monoclinic hafnium oxide (P2<sub>1</sub>/c, no. 14), substitutional Re impurity at the Hf site, charge-state-specific ground-state geometry
functional: DD-r2SCAN
remark: the supercell may bias an open shell's anisotropy; not checked against measurements
lowest principal value of the force dipole tensor at defect charge q = 0 (positive when it dilates the crystal): -7.6 eV
middle principal value of the elastic dipole tensor P<sub>ij</sub> at q = 0 (positive = expands the crystal): 0.0 eV
maximum eigenvalue of the elastic dipole tensor P<sub>ij</sub> for q = 0 (positive = expansive): 4.3 eV

rutile GeO2 (P42/mnm), F on O's site next to N on O's site, in its lowest form at each charge
functional: DD-r2SCAN
remark: not checked against measurements
lowest principal value of the force dipole tensor at defect charge q = 0 (positive when it dilates the crystal): 1.5 eV
middle principal value of the elastic dipole tensor P<sub>ij</sub> at q = 0 (positive = expands the crystal): 6.5 eV
maximum eigenvalue of the elastic dipole tensor P<sub>ij</sub> for q = 0 (positive = expansive): 9.9 eV

monoclinic IGZO (P2/m, no. 10), substitutional Ir impurity at the Ga site, cation-ordered phase, lowest-total-energy configuration at each defect charge
functional: DD-r2SCAN
remark: not checked against measurements
lowest principal elastic dipole moment at charge +2 and E<sub>F</sub> = E<sub>v</sub> (positive sign: defect expands the lattice): 6.2 eV
median eigenvalue of P<sub>ij</sub> for q = +2 and E<sub>F</sub> = E<sub>v</sub> (positive = lattice expansion): 9.6 eV
largest principal elastic dipole component, q = +2, Fermi level referenced to and set at the VBM (positive sign for lattice dilation): 15.4 eV

hexagonal gallium nitride, substitutional Re impurity at the Ga site, charge-state-specific ground-state geometry
functional: DD-r2SCAN
remark: not checked against measurements
lowest principal elastic dipole moment at charge +1 and E<sub>F</sub> = E<sub>v</sub> (positive sign: defect expands the lattice): 1.0 eV
median eigenvalue of P<sub>ij</sub> for q = +1 and E<sub>F</sub> = E<sub>v</sub> (positive = lattice expansion): 7.1 eV
largest principal elastic dipole component, q = +1, Fermi level referenced to and set at the VBM (positive sign for lattice dilation): 8.6 eV

3C-silicon carbide (F-43m, no. 216), substitutional O impurity at the C site, charge-state-specific ground-state geometry
functional: DFT-r2SCAN
remark: not checked against measurements
lowest principal value of the force dipole tensor at defect charge q = 0 (positive when it dilates the crystal): -3.1 eV
middle principal value of the elastic dipole tensor P<sub>ij</sub> at q = 0 (positive = expands the crystal): -3.1 eV
maximum eigenvalue of the elastic dipole tensor P<sub>ij</sub> for q = 0 (positive = expansive): 8.9 eV

m-zirconia, C-C pair (C<sub>O</sub>–C<sub>O</sub>), charge-state-specific ground-state geometry
functional: DFT-HSE06
remark: the supercell may bias an open shell's anisotropy; not checked against measurements
lowest principal elastic dipole moment at charge +1 and E<sub>F</sub> = E<sub>v</sub> (positive sign: defect expands the lattice): -1.2 eV
median eigenvalue of P<sub>ij</sub> for q = +1 and E<sub>F</sub> = E<sub>v</sub> (positive = lattice expansion): 2.4 eV
largest principal elastic dipole component, q = +1, Fermi level referenced to and set at the VBM (positive sign for lattice dilation): 7.9 eV

alpha-alumina (R-3c, no. 167), C-C pair (C<sub>Al</sub>–C<sub>Al</sub>), charge-state-specific ground-state geometry
functional: DD-r2SCAN
remark: the supercell may bias an open shell's anisotropy; not checked against measurements
lowest principal elastic dipole moment at charge +3 and E<sub>F</sub> = E<sub>v</sub> (positive sign: defect expands the lattice): -11.9 eV
median eigenvalue of P<sub>ij</sub> for q = +3 and E<sub>F</sub> = E<sub>v</sub> (positive = lattice expansion): -5.8 eV
largest principal elastic dipole component, q = +3, Fermi level referenced to and set at the VBM (positive sign for lattice dilation): 38.7 eV

alpha-quartz silica, C-O pair (C<sub>Si</sub>–O<sub>i</sub>), charge-state-specific ground-state geometry
functional: DD-r2SCAN
remark: the supercell may bias an open shell's anisotropy; not checked against measurements
lowest principal elastic dipole moment at charge +1 and E<sub>F</sub> = E<sub>v</sub> (positive sign: defect expands the lattice): -9.3 eV
median eigenvalue of P<sub>ij</sub> for q = +1 and E<sub>F</sub> = E<sub>v</sub> (positive = lattice expansion): -4.0 eV
largest principal elastic dipole component, q = +1, Fermi level referenced to and set at the VBM (positive sign for lattice dilation): 8.2 eV

wurtzite aluminum nitride, B-C pair (B<sub>Al</sub>–C<sub>N</sub>), charge-state-specific ground-state geometry
functional: DFT-r2SCAN
remark: not checked against measurements
lowest principal elastic dipole moment at charge +2 and E<sub>F</sub> = E<sub>v</sub> (positive sign: defect expands the lattice): -14.4 eV
median eigenvalue of P<sub>ij</sub> for q = +2 and E<sub>F</sub> = E<sub>v</sub> (positive = lattice expansion): -9.7 eV
largest principal elastic dipole component, q = +2, Fermi level referenced to and set at the VBM (positive sign for lattice dilation): 20.0 eV

zinc-blende Si<sub>0.5</sub>Ge<sub>0.5</sub> (F-43m, no. 216), P-vacancy pair (P<sub>Ge</sub>–v<sub>Si</sub>), ordered alloy, lowest-energy configuration for each charge state
functional: DFT-HSE06
remark: not checked against measurements
lowest principal value of the force dipole tensor at defect charge q = 0 (positive when it dilates the crystal): -21.8 eV
middle principal value of the elastic dipole tensor P<sub>ij</sub> at q = 0 (positive = expands the crystal): -8.1 eV
maximum eigenvalue of the elastic dipole tensor P<sub>ij</sub> for q = 0 (positive = expansive): 1.3 eV

C (Fd-3m), interstitial C, in its lowest form at each charge
functional: DFT-r2SCAN
lowest principal elastic dipole moment at charge -1 and E<sub>F</sub> = E<sub>v</sub> (positive sign: defect expands the lattice): 13.0 eV
median eigenvalue of P<sub>ij</sub> for q = -1 and E<sub>F</sub> = E<sub>v</sub> (positive = lattice expansion): 15.4 eV
largest principal elastic dipole component, q = -1, Fermi level referenced to and set at the VBM (positive sign for lattice dilation): 65.7 eV

alpha-molybdenum disilicide, substitutional Sb impurity at the Mo site
functional: RPBE
remark: not checked against measurements
minimum principal component of the elastic dipole tensor (positive = expansive): 18.1 eV
intermediate principal elastic dipole component (sign convention: positive = expansive): 21.9 eV
maximum eigenvalue of the elastic dipole tensor P<sub>ij</sub> (positive = expansive): 21.9 eV

cubic gallium phosphide, vacancy-H pair (v<sub>P</sub>–H<sub>i</sub>), charge-state-specific ground-state geometry
functional: DFT-r2SCAN
remark: not checked against measurements
lowest principal value of the force dipole tensor at defect charge q = 0 (positive when it dilates the crystal): -12.7 eV
middle principal value of the elastic dipole tensor P<sub>ij</sub> at q = 0 (positive = expands the crystal): -9.5 eV
maximum eigenvalue of the elastic dipole tensor P<sub>ij</sub> for q = 0 (positive = expansive): 2.3 eV

β-gallium oxide (C2/m, no. 12), substitutional S impurity at the O site, charge-state-specific ground-state geometry
functional: DFT-HSE06
remark: not checked against measurements
lowest principal value of the force dipole tensor at defect charge q = 0 (positive when it dilates the crystal): 9.6 eV
middle principal value of the elastic dipole tensor P<sub>ij</sub> at q = 0 (positive = expands the crystal): 12.2 eV
maximum eigenvalue of the elastic dipole tensor P<sub>ij</sub> for q = 0 (positive = expansive): 17.4 eV

bixbyite indium oxide, F-Si pair (F<sub>O</sub>–Si<sub>In</sub>), charge-state-specific ground-state geometry
functional: DD-r2SCAN
remark: not checked against measurements
lowest principal elastic dipole moment at charge +2 and E<sub>F</sub> = E<sub>v</sub> (positive sign: defect expands the lattice): -11.1 eV
median eigenvalue of P<sub>ij</sub> for q = +2 and E<sub>F</sub> = E<sub>v</sub> (positive = lattice expansion): -7.6 eV
largest principal elastic dipole component, q = +2, Fermi level referenced to and set at the VBM (positive sign for lattice dilation): -3.8 eV

diamond cubic Si (Fd-3m), As on Si's site next to interstitial N, in its lowest form at each charge
functional: DFT-HSE06
remark: the pair may not be bound
lowest principal elastic dipole moment at charge +2 and E<sub>F</sub> = E<sub>v</sub> (positive sign: defect expands the lattice): -7.5 eV
median eigenvalue of P<sub>ij</sub> for q = +2 and E<sub>F</sub> = E<sub>v</sub> (positive = lattice expansion): 7.4 eV
largest principal elastic dipole component, q = +2, Fermi level referenced to and set at the VBM (positive sign for lattice dilation): 15.2 eV

C54 titanium disilicide, B in an interstitial position, ground-state configuration along the migration path
functional: RPBE
remark: not checked against measurements
minimum principal component of the elastic dipole tensor (positive = expansive): 1.1 eV
intermediate principal elastic dipole component (sign convention: positive = expansive): 5.4 eV
maximum eigenvalue of the elastic dipole tensor P<sub>ij</sub> (positive = expansive): 6.3 eV

β-silicon nitride, substitutional Ta impurity at the Si site, charge-state-specific ground-state geometry
functional: DD-r2SCAN
remark: the supercell may bias an open shell's anisotropy; not checked against measurements
lowest principal value of the force dipole tensor at defect charge q = 0 (positive when it dilates the crystal): 9.7 eV
middle principal value of the elastic dipole tensor P<sub>ij</sub> at q = 0 (positive = expands the crystal): 19.4 eV
maximum eigenvalue of the elastic dipole tensor P<sub>ij</sub> for q = 0 (positive = expansive): 24.3 eV

alpha-Ti (P63/mmc), Al on Ti's site next to a vacancy of Ti, in the lowest form on its migration path
functional: DFT-r2SCAN
remark: a rival form or path lies close; the same calculation in PBEsol missed its lab check
minimum principal component of the elastic dipole tensor (positive = expansive): -7.6 eV
intermediate principal elastic dipole component (sign convention: positive = expansive): -6.2 eV
maximum eigenvalue of the elastic dipole tensor P<sub>ij</sub> (positive = expansive): -5.3 eV

cubic boron nitride (F-43m, no. 216), vacancy-H pair (v<sub>N</sub>–H<sub>i</sub>), charge-state-specific ground-state geometry
functional: DFT-r2SCAN
remark: not checked against measurements
lowest principal elastic dipole moment at charge +1 and E<sub>F</sub> = E<sub>v</sub> (positive sign: defect expands the lattice): 1.9 eV
median eigenvalue of P<sub>ij</sub> for q = +1 and E<sub>F</sub> = E<sub>v</sub> (positive = lattice expansion): 1.9 eV
largest principal elastic dipole component, q = +1, Fermi level referenced to and set at the VBM (positive sign for lattice dilation): 13.0 eV

L12 scandium trialuminide, substitutional P impurity at the Sc site
functional: RPBE
remark: not checked against measurements
minimum principal component of the elastic dipole tensor (positive = expansive): -0.3 eV
intermediate principal elastic dipole component (sign convention: positive = expansive): 3.5 eV
maximum eigenvalue of the elastic dipole tensor P<sub>ij</sub> (positive = expansive): 3.5 eV

monoclinic ordered Hf<sub>0.5</sub>Zr<sub>0.5</sub>O<sub>2</sub> (Pc, no. 7), Si in an interstitial position, ordered alloy, lowest-energy configuration along the migration path
functional: DFT-r2SCAN
remark: a rival form or path lies close; not checked against measurements
lowest principal elastic dipole moment at charge +4 and E<sub>F</sub> = E<sub>v</sub> (positive sign: defect expands the lattice): 10.0 eV
median eigenvalue of P<sub>ij</sub> for q = +4 and E<sub>F</sub> = E<sub>v</sub> (positive = lattice expansion): 18.6 eV
largest principal elastic dipole component, q = +4, Fermi level referenced to and set at the VBM (positive sign for lattice dilation): 43.3 eV

MgO (Fm-3m), B on Mg's site next to a vacancy of O, in its lowest form at each charge
functional: DFT-HSE06
remark: the supercell may bias an open shell's anisotropy; not checked against measurements
lowest principal elastic dipole moment at charge +2 and E<sub>F</sub> = E<sub>v</sub> (positive sign: defect expands the lattice): 3.0 eV
median eigenvalue of P<sub>ij</sub> for q = +2 and E<sub>F</sub> = E<sub>v</sub> (positive = lattice expansion): 5.1 eV
largest principal elastic dipole component, q = +2, Fermi level referenced to and set at the VBM (positive sign for lattice dilation): 10.4 eV

hexagonal close-packed ruthenium, Ag-vacancy complex (Ag<sub>Ru</sub>–v<sub>Ru</sub>), ground-state configuration along the migration path
functional: DFT-PBEsol
remark: a rival form or path lies close; this method missed its lab check
minimum principal component of the elastic dipole tensor (positive = expansive): -3.7 eV
intermediate principal elastic dipole component (sign convention: positive = expansive): -3.5 eV
maximum eigenvalue of the elastic dipole tensor P<sub>ij</sub> (positive = expansive): -0.3 eV

diamond-cubic germanium (Fd-3m, no. 227), Pt in an interstitial position, ground-state configuration along the migration path
functional: DFT-HSE06
remark: the same calculation in r2SCAN missed its lab check
lowest principal value of the force dipole tensor at defect charge q = 0 (positive when it dilates the crystal): 7.4 eV
middle principal value of the elastic dipole tensor P<sub>ij</sub> at q = 0 (positive = expands the crystal): 7.7 eV
maximum eigenvalue of the elastic dipole tensor P<sub>ij</sub> for q = 0 (positive = expansive): 7.7 eV

sinoite (disilicon dinitride oxide), F-O pair (F<sub>O</sub>–O<sub>N</sub>), charge-state-specific ground-state geometry
functional: DFT-HSE06
remark: the pair may not be bound; not checked against measurements
lowest principal elastic dipole moment at charge +2 and E<sub>F</sub> = E<sub>v</sub> (positive sign: defect expands the lattice): -9.4 eV
median eigenvalue of P<sub>ij</sub> for q = +2 and E<sub>F</sub> = E<sub>v</sub> (positive = lattice expansion): -4.6 eV
largest principal elastic dipole component, q = +2, Fermi level referenced to and set at the VBM (positive sign for lattice dilation): -1.1 eV